Relaxed structures from a DFT study of the aqueous cleavage of the Si-O bond of Si(OH)3-OH by water (helped by NH4⁺); 3 further explicit waters

They can include metastable forms and fragments. Learned potentials proposed many of the starting structures.

The reactants' complex (16 H, 1 N, 8 O and 1 Si atoms, charge +1, singlet), relaxed in B3LYP-D4 in a continuum of water:
26
pbc="F F F"
O 1.336 1.466 3.068
Si 0.605 1.127 1.644
O -0.698 2.11 1.388
O 1.787 1.326 0.55
O -0.075 -0.359 1.581
O 1.493 -2.411 0.746
N -1.878 -0.883 -0.624
O 0.528 -1.844 -1.793
O -1.614 1.875 -1.278
O 0.948 0.904 -1.949
H 0.827 1.373 3.888
H -0.609 3.048 1.618
H 1.537 1.178 -0.408
H 0.516 -1.123 1.358
H 1.296 -3.286 1.116
H 2.445 -2.283 0.892
H -2.023 0.074 -1.001
H -1.168 -1.373 -1.204
H -2.759 -1.405 -0.604
H -1.482 -0.787 0.329
H 0.749 -2.497 -2.474
H 0.956 -2.155 -0.962
H -2.167 2.581 -1.645
H -1.411 2.136 -0.354
H 0.042 1.278 -1.889
H 0.819 -0.071 -1.991

The products' complex (16 H, 1 N, 8 O and 1 Si atoms, charge +1, singlet), relaxed in B3LYP-D4 in a continuum of water:
26
pbc="F F F"
O 1.95 -1.073 0.127
Si 0.841 -1.8 -0.855
O -0.578 -1.715 -0.062
O 1.375 -3.324 -1.114
O 1.373 1.668 0.399
O -0.862 1.458 1.971
N -2.159 0.641 -0.441
O 0.04 1.562 -2.009
O -0.756 -1.225 2.525
O 0.687 -1.07 -2.303
H 2.893 -1.2 -0.063
H -0.594 -1.624 0.937
H 0.945 -3.869 -1.789
H -0.985 2.158 2.63
H -0.013 1.657 1.506
H 0.035 -1.436 3.045
H -3.162 0.69 -0.646
H 1.713 0.745 0.387
H -1.605 1.133 -1.167
H -1.945 1.072 0.481
H 0.592 1.79 -1.222
H 0.245 2.221 -2.689
H 2.134 2.231 0.606
H -0.771 -0.238 2.461
H -1.829 -0.342 -0.408
H 0.437 -0.111 -2.304

An intermediate (16 H, 1 N, 8 O and 1 Si atoms, charge +1, singlet), relaxed in B3LYP-D4 in a continuum of water:
26
pbc="F F F"
O -1.84 -1.002 -0.81
Si -0.802 0.255 -1.293
O -0.337 1.43 -0.165
O -0.079 0.123 -2.811
O 0.6 -0.711 -0.646
O 0.619 -1.355 1.761
N 2.78 0.94 -0.266
O 0.633 1.154 2.353
O -1.842 -2.111 1.674
O -2.1 1.3 -1.83
H -2.769 -0.807 -1.004
H -0.897 2.218 -0.213
H -0.548 0.599 -3.51
H 0.632 -0.424 2.173
H 0.645 -1.135 0.72
H -1.908 -1.772 0.743
H 1.979 0.282 -0.467
H 0.822 -1.472 -1.203
H 2.743 1.74 -0.908
H 2.697 1.283 0.698
H -0.017 1.472 2.999
H 0.243 1.344 1.46
H -0.326 -1.721 1.883
H -1.985 -3.068 1.617
H 3.678 0.458 -0.379
H -2.622 0.978 -2.578

An intermediate (16 H, 1 N, 8 O and 1 Si atoms, charge +1, singlet), relaxed in B3LYP-D4 in a continuum of water:
26
pbc="F F F"
O 0.47 -2.549 1.936
Si 0.372 -1.167 1.02
O -0.358 0.196 1.65
O 1.977 -0.593 1.239
O 0.53 -1.274 -0.645
O 2.839 1.49 -0.333
N 0.145 2.331 -0.253
O -3.061 -0.345 -0.764
O -0.915 0.503 -2.193
O -1.494 -1.823 0.718
H 1.359 -2.735 2.272
H -1.307 0.146 1.835
H 2.214 -0.359 2.149
H 3.522 1.994 0.133
H 2.621 0.73 0.263
H -3.714 -0.849 -1.273
H 1.182 2.225 -0.328
H 1.438 -1.117 -0.949
H -0.163 1.785 0.573
H -0.295 1.909 -1.093
H -2.114 -1.291 0.118
H -2.419 0.009 -1.428
H -0.365 -0.204 -1.78
H -0.788 0.422 -3.151
H -0.118 3.316 -0.158
H -1.558 -2.752 0.443
